DFT results

Formula & Case & Method & Remark & Quadrupole coupling C_Q of ⁷¹Ga [MHz] \\
\hline
amorphous form of InGaZnO$_{4}$ & Ga atom (bonded to 6 O; to 5 O without the defect; 2.75 Å from the defect) at interstitial H (charge +1; as a hydroxyl; nearest metals Ga at 2.5 Å, Zn at 2.5 Å, Zn at 2.7 Å, Ga at 2.8 Å and Ga at 3.0 Å) & LAK on r²SCAN geometries & such values missed their lab check; a learned potential made the glass; includes a lasting rearrangement of the glass & 18.9 \\